PtZn8 (space group I4/mmm); r2SCAN; density of electronic states g(E) within roughly 0.2 eV on either side of the Fermi level: 0.231 states/eV per atom